{"compound": "excess Mo atom in non-crystalline MgSiO3", "system": "q = +2, EF = Eg/2 above the VBM, average of the lowest-energy sites of all cells", "method": "r2SCAN", "remark": "not checked against measurements; a learned potential made the glass; the glass settled further in some cells", "E_sol (ref. bulk Mo) [eV]": 3.04, "formation energy with μ_Mo set to the energy of an isolated Mo atom [eV]": -2.57}
{"compound": "ordered Hf0.5Zr0.5O2", "space_group": "P21", "system": "Ba_Hf, ordered alloy, chemical potentials referenced to the elemental phases", "method": "r2SCAN with HSE06 band edges", "remark": "not converged with the cell's size; not checked against measurements", "defect formation energy at mid-gap [eV]": 5.99, "stable charge state q at midgap EF [e]": -2}